Simulation summary

Calculations on Al-terminated D023 Al3Zr(001) with a flat, clean surface (cut with its top layer 2.14 Å above the next (Al/Zr) layer, primitive surface cell) with PBEsol + Boltzmann transport (remark: the same calculation in r2SCAN missed its lab check on pure metals) yield a diffuse scattering fraction 1 - p (0 for specular scattering) of 0.048, an excess resistivity × film thickness per surface, thick-film limit of 1.16 μΩ cm nm, a pre-relaxation diffuseness 1 - p of electron scattering (0 if perfectly specular) of 0.043 and an excess resistivity × film thickness per surface, thick-film limit, assuming completely diffuse surface scattering of 24.36 μΩ cm nm.
Calculations on the reaction MoH2Cp2* + O* → MoH2(Cp)* + cyclo[CH(O)CHCHCHCH]* on Mo(110) with optB88-vdW//rev-vdW-DF2 (remark: the same calculation in rev-vdW-DF2 missed its lab check; a lower minimum lies just before the saddle) yield an E<sub>a</sub> relative to separately adsorbed reactants of 0.96 eV.
With hybrid DFT (HSE06), we obtain for a nitrogen atom occupying an oxygen lattice site neighboring a fluorine atom occupying an oxygen lattice site in beta-Ga<sub>2</sub>O<sub>3</sub> [C2/m, no. 12] (charge +1, spin 1/2, on the O site with 3 Ga at a mean 1.91 Å and the O site with 3 Ga at a mean 1.87 Å, about C1 symmetry, nucleus: F with 2 Ga at 1.92 to 2.17 Å, part of the defect, 2.89 Å from the atom with the most spin) a net spin within the atom's Voronoi cell of 0.002 electrons and a spin-up minus spin-down p occupation in the atom's PAW sphere of 0.001 electrons.
With RPBE-D3//r2SCAN+rVV10, we obtain for Zr(NMe2)4 adsorbed on Si(110), with one H on each top Si atom (molecular adsorption, coverage 0.80 nm⁻²) (remark: not checked against measurements) a binding energy to the surface (negative if bound) of -0.60 eV.
Calculations on an oxygen atom occupying an arsenic lattice site in cubic BAs (Q = -1 e, N<sub>unpaired</sub> = 2, off-site relaxation of O, free-carrier scattering omitted, N<sub>defect</sub> = 1 x 10^20 cm^-3) with HSE06 (partly with r2SCAN force constants) + T-matrix and Boltzmann transport (remark: the same calculation in r2SCAN missed its lab check on dopants that give free carriers; leaves out scattering by the defect's spin or reorientation; from a small supercell, whose images affect the defect strongly) yield a mean phonon-defect scattering rate τ⁻¹ at 1.5 THz from the mass perturbation V<sub>M</sub> alone of 0.12 ns⁻¹, a mean phonon-defect scattering rate τ⁻¹ at 2 THz from the mass perturbation V<sub>M</sub> alone of 0.38 ns⁻¹, a mean phonon-defect scattering rate τ⁻¹ at 3 THz from the mass perturbation V<sub>M</sub> alone of 1.8 ns⁻¹, a mean phonon-defect scattering rate τ⁻¹ at 4 THz from the mass perturbation V<sub>M</sub> alone of 6.1 ns⁻¹, a mean phonon-defect scattering rate τ⁻¹ at 6 THz from the mass perturbation V<sub>M</sub> alone of 35 ns⁻¹ and a mean phonon-defect scattering rate τ⁻¹ at 8 THz from the mass perturbation V<sub>M</sub> alone of 64 ns⁻¹.
Calculations on gaseous Mo(C4H6)⁻ (sextet, anion of: (butadiene)molybdenum) with ωB97X-D3(BJ) (remark: a ground state's spin is unsure) yield a min. Mo-C distance (centre to ligand) of 2.294 Å and a maximum Mo–C distance (central atom to ligand) of 2.312 Å.
Calculations on an ordered monolayer of the alkyne C20H38 (R-C≡CH → RCC* + ½ H2, R = octadecyl) on bare Ru(0001) (4.54 molecules per nm², 2 per cell) with optB88-vdW on rev-vdW-DF2 geometries (remark: not checked against measurements; noisy by about 0.05 eV) yield a bare-substrate work function of 5.32 eV.
Calculations on gaseous Se(NMe2) (name: (dimethylamido)selenium) with CCSD(T)//ωB97X-D3(BJ) (remark: not checked against measurements) yield an IP_vert of 7.57 eV, a first adiabatic ionization energy of 7.59 eV, a vertical EA of 0.86 eV, an adiabatic electron affinity (AEA) of 1.50 eV and a vertical detachment energy of the anion of 1.76 eV.